DFT results

r²SCAN gives the Ta-Mo-Fe compound TaMoFe4 [#216] a site-projected magnetic moment of Ta of -0.26 μB, a site-projected magnetic moment of Mo of 0.44 μB and a site-projected magnetic moment of Fe of 2.53 μB.
r2SCAN+rVV10 predicts that Cs4VTe4 [P42/nmc] has a site-projected magnetic moment of V of 1.20 μB and a site-projected magnetic moment of Te of -0.04 μB.
r2SCAN+U gives barium iron chromium oxide (BaFeCr2O8) [#12] a site-projected magnetic moment of Fe of 3.50 μB.
r2SCAN+rVV10 gives MnVSe4 [P2/m] a site-projected magnetic moment of Mn of 3.29 μB and a site-projected magnetic moment of V of 1.42 μB.
r²SCAN predicts that Cr3S4 [Fd-3m] has a site-projected magnetic moment of S of -0.13 μB.
r²SCAN gives nickel iron sulfide (Ni2FeS4) [#74] a site-projected magnetic moment of Fe of 1.42 μB.
r2SCAN+rVV10 gives potassium thallium protactinium sulfide (KTl2Pa3S8) [#160] a site-projected magnetic moment of Pa of 0.58 μB.
r2SCAN+rVV10 gives PuCs2O2Br4 [#12] a site-projected magnetic moment of Pu of 1.64 μB and a site-projected magnetic moment of O of -0.10 μB.